First-principles data

Boltzmann equation in r2SCAN run on Ti2Ta2O9 in C2/m, temperature: 300 finished: average κL at 300 K (BTE, r2SCAN) = 6.66 W/(m K), κ_lat along the lowest-conductivity axis (T = 300 K, r²SCAN) = 3.71 W/(m K), r2SCAN anisotropy ratio (max/min) of the lattice thermal conductivity κL at 300 K = 2.9, mean phonon Γ/ω (r2SCAN, 300 K) = 3.0 %, relative coherence contribution to the lattice thermal conductivity at 300 K (BTE, r2SCAN) = 7.67 %
harmonic phonons in HSE06 (with r2SCAN's Born charges) run on SrCuBS4 in I-4 finished: average vibrational frequency calculated with the HSE06 hybrid functional = 266 cm⁻¹, ZPE (HSE06) = 49.5 meV atom⁻¹, HSE06-calculated lowest vibrational frequency among modes that double the unit cell (negative for an unstable mode) = 68 cm⁻¹, maximum phonon frequency (HSE06) = 655 cm⁻¹, ⟨F⟩_Cu (HSE06) = 150 N/m, mean vibration frequency ⟨ω⟩ of copper atoms at the HSE06 level = 173 cm⁻¹
phonons alone in r2SCAN, at 300 K run on hexagonal ScMgB₄ in P6/mmm, spin-orbit: if heavy finished: phonon-limited electrical resistivity at 300 K = 13.01 μΩ-cm, electronic mean free path ℓ at T = 300 K from r²SCAN, with any spin–orbit coupling correction included = 14.1 nm
r2SCAN run on orthorhombic K₄AuO in Cmcm finished: second-highest principal plasma energy divided by the highest = 0.74, total solar absorptance of a smooth, flat surface = 78 %, plasmonic quality factor −ε1/ε2 at 1550 nm = 0.44, R(1550 nm) = 54 %, reflectance contrast between polarisations at 1550 nm = 27 points